Computed values

hybrid DFT (HSE06) run on monoclinic zirconium dioxide, Cl_{O}-C_{O} associate, charge -2, spin 1/2, on the O site with 4 Zr at a mean 2.21 Å and the O site with 3 Zr at a mean 2.09 Å, about C1 symmetry, nucleus: O with 4 Zr at 2.11 to 2.31 Å, 2.11 Å from the atom with the most spin finished: principal ¹⁷O hyperfine value (smallest in size) = 6.84 MHz, principal ¹⁷O hyperfine value (middle in size) = 9.67 MHz, principal ¹⁷O hyperfine value (largest in size) = -11.4 MHz, core-polarization part of the isotropic ¹⁷O hyperfine coupling = 2.85 MHz